Computed values

* gaseous SiH2(NMe3), name: dihydrido(trimethylamine)silicon: binary-encounter-Bethe (BEB) theory on G0W0 levels//ωB97X-D3(BJ) (remark: this method missed its lab check) σ_max (total electron-impact ionization) 16.5 Å²
* Al(111) surface, no adsorbates or surface termination groups, reaction H2O → OH* + H* (dissociative adsorption), surface supercell of 1.10 nm²: transition-state theory on rev-vdW-DF2//r2SCAN+rVV10 (remark: r2SCAN+rVV10 missed its lab check on barriers) log10 of the reaction rate per free site in s⁻¹ from the gas at 1 Torr and 100 °C 0.7, log10 of the reaction rate per free site in s⁻¹ from the gas at 1 Torr and 200 °C 1.1, log10 of the reaction rate per free site in s⁻¹ from the gas at 1 Torr and 300 °C 1.4, log10 of the reaction rate per free site in s⁻¹ from the gas at 1 Torr and 400 °C 1.6, log10 k (s⁻¹) for barrier crossing from the adsorbed state, 100 °C 6.2, log10 k (s⁻¹) for barrier crossing from the adsorbed state, 200 °C 7.4
* MgZnO2 [Pmc21], interstitial Pd, an ordered alloy: DD-RSH-CAM (remark: a lower state may be missing; less sure for a partly filled d or f shell; the host's gap may be too wide; this method missed its lab check) charge-state transition level (0/+) referenced to the VBM 3.84 eV, charge-state transition level (0/+) under the CBM 1.89 eV
* ordered Ga0.25Al0.75P [P-43m], Mn-on-Ga substitution, chemically ordered alloy: DD-RSH-CAM (remark: this method missed its lab check) most positive stable charge 1 e, minimum stable charge state -1 e
* amorphous InGaZnO4 with a surface OH density of 6.9 nm⁻², band of the O-H stretch of weakly hydrogen-bonded OH bonded to Ga (one mode per cell) at the reacting site before the step O-SiH2(NHtBu)* + H2O → O-SiH2(OH)* + tBuNH2 (earlier: SiH2(NHtBu)2 binds at O-H and loses NHtBu as tBuNH2), simulation cell of 1.2 nm²: r2SCAN+rVV10 (remark: not checked against measurements; one small patch, and a learned potential made the glass) infrared intensity I_⊥ (per cell, field perpendicular to the surface plane) 18 km/mol
* the gas-phase ion-pair formation e⁻ + Sn(tBu)(NMe2)2 → Sn(tBu)(NMe2)⁻ + NMe2⁺ (rearranged) + e⁻: PBE0-D3(BJ)//ωB97X-D3(BJ) (remark: not checked against measurements) thermodynamic energy threshold E_thr at 0 K 6.38 eV
* amorphous In-Ga-Zn-O (In:Ga:Zn = 10:1:1), In atom (with a share of the trapped electrons; neighbours O at 2.09, 2.16, 2.33 and 2.50 Å; nearest metal In at 2.88 Å; 5.89 Å from the defect) at interstitial H (charge -1; as a hydroxyl; nearest metals In at 2.4 Å, In at 2.7 Å, In at 2.8 Å, Ga at 2.9 Å and In at 3.4 Å): r2SCAN ΔSCF (remark: not checked against measurements; a learned potential made the glass; the structure isn't a minimum in HSE06; it may ionize in a larger cell; metals trap two of the electrons, and in HSE06 such forms are almost never as stable as charge +1; includes a lasting rearrangement of the glass; without the cell's charged background, about 0.2 eV higher per unit of positive charge) XPS chemical shift ΔE_b of the In 3d level relative to its mean in the defect-free film -0.47 eV
* a-Ga-Zn-O (cation ratio Ga:Zn = 5:1), Ga atom (bonded to 5 O at 1.88 to 2.04 Å), no defects, quench #3: HSE06 on r2SCAN geometries (remark: such values missed their lab check; a learned potential made the glass) gallium-71 quadrupolar coupling C_Q -13.1 MHz
* Si0.5Ge0.5(100)-(2×1), with one H on each dimer atom, etch step (*Ge)(*Si)(*SiH)GeF + HF(g) + H2O(g) → (*Ge)(*SiH)GeF2 + *SiH + H2O(g) (HF breaking the Ge-Si back bond, with H2O as the proton's relay), at the Ge that starts bonded to F at 1.77, Si at 2.40, Si at 2.47 and Ge at 2.44 Å, whose 2.40 Å bond breaks, 1.22 nm² cell: RPBE//r2SCAN+rVV10 (remark: r2SCAN+rVV10 missed its lab check on barriers; one random arrangement of the alloy) activation energy from the adsorbed state 2.03 eV, ΔE‡ measured from the separated reactants 1.57 eV, E_a,rev (from adsorbed products) 1.29 eV
* SiH2I adsorbed on Si-terminated MnP-type RhSi(011) (axes b < a < c) precovered with 4.4 CH2CHCH2 per nm², A = 1.58 nm²: rev-vdW-DF2 (remark: the layer rearranges into a higher form than its reference, and a lower one may exist) net QTAIM charge on the adsorbate 0.17 e, adsorbate-induced work function change 0.09 eV, highest harmonic vibrational frequency of the adsorbate 2127 cm-1
* self-trapped holes (a peroxide at charge +2) in amorphous In-Zn oxide (In:Zn = 5:1), on atoms within a few Å of an O site at the top of the valence band, originally bonded to Zn at 1.94 Å, In at 2.08 Å, In at 2.11 Å, Zn at 2.18 Å: HSE06 (relaxed in HSE06) (remark: a learned potential made the glass; not checked against measurements, and a related check on crystals missed; one site in one model) effective two-electron correlation energy (U_eff) -2.69 eV
* an O vacancy with added 2 F near the interface of SiO2 on Si0.75Ge0.25(001) strained to Si, 0.4 Å into the amorphous SiO2 from interface 1: r2SCAN (remark: one site in one model; not checked against measurements) energy of reaction for passivation, with the atomic chemical potential fixed by F2 molecules and E_F at the centre of the Si0.75Ge0.25 band gap (negative if energy is released) -8.68 eV, passivation reaction energy (negative if exothermic) from 2 HF, releasing H2 (Fermi level at mid-gap of Si0.75Ge0.25) -3.05 eV
* vacancy-compensated Ca-doped Pca2₁ HfO2, Ca on 6.25% of cation sites and vacancies on 3.12% of O sites, in-plane lattice fixed to the polar phase's (111) plane at 0% biaxial strain, most stable orientation of this phase, one Hf30Ca2O62 special quasirandom structure: r2SCAN (remark: not checked against measurements) relative energy (polar Pca2_1 film = 0) 0.0 meV per formula unit
* bond-breaking step HCHO* → HCO* + H* on chlorine-precovered ruthenium (0001), 5.9 Cl nm⁻², A = 1.02 nm²: harmonic transition-state theory on optB88-vdW//rev-vdW-DF2 (remark: the same calculation in rev-vdW-DF2 missed its lab check on clean surfaces' barriers) base-10 logarithm of the forward reaction rate constant in s⁻¹ at 200 °C 12.1, base-10 logarithm of the forward reaction rate constant in s⁻¹ at 300 °C 12.3, base-10 logarithm of the forward reaction rate constant in s⁻¹ at 400 °C 12.5, log10 of the backward rate constant in site⁻¹ s⁻¹ at 300 °C and unit coverages 7.3
* Ti on Hf's site near the interface of monoclinic HfO2(001) on amorphous SiO2, site 0.8 Å inside monoclinic HfO2, counted from interface 2, coordinated to 7 O: HSE06 (remark: one site in one model) spin-only total magnetic moment of the supercell, charge state 0 0.00 Bohr magnetons, Ti–O bond length, the shortest bond of the Ti atom, in charge state 0 1.735 Å, IAO atomic charge of Ti for the defect in charge state 0 1.56 e
* low quartz (silicon dioxide), O vacancy complexed with a Mg-on-Si substitution, net spin moment: 0 μB for charge +2, 1 μB for charge +1, metastable defect configuration for charge +1: HISS (remark: it has rearranged away from the named sites; a lower electronic state was found; an unsure charge correction; such values missed their lab check) E_rel (q = +2, from the q = +1 geometry) 4.46 eV, E_rel (q = +1, from the q = +2 geometry) 5.20 eV
* gaseous V(OH)(OEt)3⁻, anion of: triethoxo(hydroxo)vanadium: ωB97M-V//ωB97X-D3(BJ) ground state multiplicity M 3
* hydroxylated (-111) face of monoclinic-phase HfO2 with singly coordinated OH at 2.3 nm⁻² and bridging OH at 2.3 nm⁻², band of the torsion of OH bonded to Hf (mixed with the Hf-O stretch of OH bonded to Hf; motion of the slab's own bonds; 2 modes per cell) at the reacting site before the step O-H* + MoF6 → O-MoF5* + HF, simulation cell of 1.3 nm²: r2SCAN+rVV10 (remark: other bonds also changed, which the equation doesn't show; less sure, as it couples to atoms that were held) portion of the band attributable to the stated motion 38 %
* hydroxylated α-Al2O3(0001), with 15.3 bridging OH per nm², then modified (OH replaced by Cl: 15.3 per nm²), recoil ejection of Al2Cl5 from the surface, T = 0 K, supercell area 1.37 nm², outward normal recoil of the whole Al2Cl5 species, with its Al atom 1.71 Å deeper than the topmost atom and 2 Al–Cl bonds to the surface: RPBE on r2SCAN geometries (remark: not checked against measurements) energy required to fully detach neutral Al2Cl5 without re-optimisation of either fragment 3.87 eV
* amorphous In-Ga-Zn-O (In:Ga:Zn = 2:3:1), O atom (bonded to 2 In and 1 Ga; 3.40 Å from the defect) at interstitial H (charge +1; as a hydroxyl; nearest metals Ga at 2.5 Å, Zn at 2.6 Å, Zn at 2.8 Å, In at 2.9 Å and In at 2.9 Å): r2SCAN (remark: such values missed their lab check; a learned potential made the glass) ¹⁷O quadrupole coupling C_Q (eQV_zz/h) 5.60 MHz, asymmetry parameter of the nuclear quadrupole interaction 0.40
* hydroxylated m-ZrO2(-111) at a bridging OH coverage of 4.5 nm⁻², N atom (in C9H17N2Zr; bonded to 2 C and Zr, and to Zr of the surface; one of 2 alike) of the adsorbed product of the step O-H* + ZrCp(NMe2)3 → O-Zr(C5H5)(NMe2)2* + HNMe2, surface coverage 0.75 nm⁻²: r2SCAN ΔSCF on r2SCAN+rVV10 geometries (remark: not checked against measurements; the product may have lower forms) core-electron binding-energy shift, N 1s, relative to N bonded to 2 C and Zr in ZrCp(NMe2)3 gas, averaged over 3 such sites -0.18 eV, initial-state part of the N 1s shift (relative to N bonded to 2 C and Zr in gaseous ZrCp(NMe2)3, a mean over 3 such atoms) 0.87 eV, final-state (screening) part of the N 1s shift (relative to N bonded to 2 C and Zr in gaseous ZrCp(NMe2)3, a mean over 3 such atoms) -1.05 eV
* reaction H2* + Cl* → HCl* + H* on Si/Ti-terminated Ti5Si3(0001): r2SCAN+rVV10//rev-vdW-DF2 (remark: not checked against measurements; run without spin, with rev-vdW-DF2's change with spin added; the program warned about an electronic state) energy change of the surface reaction, each species adsorbed on its own 1.40 eV
* 4H-carborundum, Cl-on-C substitution complexed with an As-on-Si substitution, 4H polytype, charge +1, Cs symmetry, atom: the defect's Cl, with 3 Si and 1 As as neighbours: HSE06 at r2SCAN's lattice highest single-atom vibrational wavenumber with all other atoms frozen 305 cm-1
* bare C54-phase TiSi2(001), C atom (bonded to O and Co, and to 2 Si and Ti of the surface; one of 4 alike) of intact adsorbed dicobalt hexacarbonyl tert-butylacetylene, surface coverage 0.64 nm⁻²: RPBE ΔSCF on r2SCAN+rVV10 geometries (remark: its lab check passed, but had no case like this; the thin slab distorts; the surface is metastable, as it has a lower form; partly dissociated, with a bond stretched by over 18%) C 1s core-level binding energy (CLBE, Fermi-level reference, aligned to one measured peak) 284.55 eV
* β-trisilicon tetranitride, Al-on-Si substitution complexed with an Al-on-Si substitution, charge -1, spin 1/2, about Cs symmetry, nucleus: Si with 4 N at 1.69 to 1.75 Å, 4.4 Å from the atom with the most spin, mean of 2 alike: HSE06 (remark: the isotropic part lacks core polarization) ²⁹Si HFC A_xx (principal value of smallest magnitude) 0.53 MHz, intermediate-magnitude principal value of the ²⁹Si hyperfine tensor 0.92 MHz, ²⁹Si principal hyperfine coupling constant of largest magnitude 1.00 MHz
* a-In-Zn-O (cation ratio In:Zn = 1:2), O atom (bonded to 2 In and 2 Zn; 3.51 Å from the defect) at an O vacancy (charge 0; the missing O was bonded to 1 In and 3 Zn; nearest metals Zn at 1.6 Å, In at 1.6 Å, Zn at 2.2 Å, Zn at 2.8 Å and In at 3.3 Å): r2SCAN (remark: such values missed their lab check; a learned potential made the glass; it may ionize in a larger cell) ¹⁷O quadrupole coupling C_Q (eQV_zz/h) -2.85 MHz, asymmetry parameter of the nuclear quadrupole interaction 0.42
* the reaction Rh(EtCp)(chd)* → Rh(cyclo[CH2CHCHCHCHCH])(EtCp)* + H* on Rh(211) precovered with 7.3 CO per nm², 1.78 nm² cell, chd: 1,3-cyclohexadiene: rev-vdW-DF2 (remark: this method missed its lab check on clean surfaces' barriers; the barrier may be far too high, as the path may not begin at the reactant's lowest pose; the barrier may be too low, as DFT didn't follow the whole path) forward activation barrier from the adsorbed reactant 1.74 eV, TS energy vs. gas-phase reactant -0.97 eV
* the reaction Si2H6* → 2 SiH3* on Ni/Si-terminated NiSi(111) precovered with 1.9 Me-amd per nm², 1.54 nm² cell, Me-amd: N,N'-dimethylacetamidinate: RPBE//rev-vdW-DF2 (remark: the search may have missed a lower arrangement of the layer; the barrier may be far too high, as the top wasn't joined to the reactant; getting through the layer probably has a higher barrier; no saddle, as the path falls straight to the products) top of the proposed energy profile, with the gas-phase reactant as the zero of energy 1.01 eV
* interstitial Si in amorphous Ru46W28N26, atom relaxed after insertion at the largest voids, unweighted mean over sites: r2SCAN (remark: a learned potential made the glass) Bader charge of Si at the saddle point of the lowest-barrier hop 1.18 e, QTAIM atomic volume of Si at the saddle point of the hop with the smallest migration barrier 10.8 Å³, magnetic moment of Si at the saddle point of the lowest-barrier hop 0 Bohr magnetons, nearest-neighbor distance of Si at the saddle point of the lowest-barrier hop 1.97 Å
* clean InAs(001)-β2(2×4), reaction GaCl3(g) → GaCl2* + Cl* (dissociative adsorption) at the two atoms of one dimer (bare As and bare As), the dimer is a top one, 2.96 nm² cell: HSE06-D3(BJ)//r2SCAN+rVV10 (remark: r2SCAN+rVV10 missed its lab check on barriers; a lower path may exist) activation energy from the adsorbed state 2.06 eV, apparent barrier referenced to separated reactants 0.14 eV, reverse activation barrier E_a(rev) 0.00 eV
* rutile TiO2 [P42/mnm], Al on Ti's site next to F on O's site, charge -1, spin 1/2, about C1 symmetry, nucleus: Al with 5 O at 1.87 to 1.95 Å and 1 F at 1.91 Å, part of the defect, 3.48 Å from the atom with the most spin: HSE06 (remark: the isotropic part lacks core polarization) a_iso(²⁷Al) 0.10 MHz, ²⁷Al dipolar hyperfine coupling b (A_∥ = a_iso + 2b) 0.36 MHz
* splitting of Si(OH)F2–CH3 (a cluster mimicking low-k organosilica) at the Si–C bond by NH2O⁻ under aqueous conditions, 3 additional explicit water molecules, 1 M etchant, associative mechanism: r2SCAN-D4/SMD//B3LYP-D4 (remark: this method missed its lab check; the change with temperature is unreliable) log10(k_Eyring/s⁻¹) per bond at 80 °C with 1 mol/L etchant -3.3